Calculated properties

* GeAsSe (Pnna, #52), Bi-on-Se substitution: DD-RSH-CAM distance from the Bi atom to its nearest neighbour, Se (charge +3) 2.80 Å, displacement of the Bi atom from the lattice site (charge +3) 1.33 Å, distance from the Bi atom to its nearest neighbour, Ge (charge +1) 2.76 Å, displacement of the Bi atom from the lattice site (charge +1) 0.73 Å, distance from the Bi atom to its nearest neighbour, Ge (charge 0) 2.69 Å, displacement of the Bi atom from the lattice site (charge 0) 0.47 Å